DFT results

Formula & Space group & Theory & Specific surface energy [J/m^2] \\
\hline
Hf₂GeAs₃ (001) & P4̄m2, No. 115 & r2SCAN meta-GGA & 0.89 \\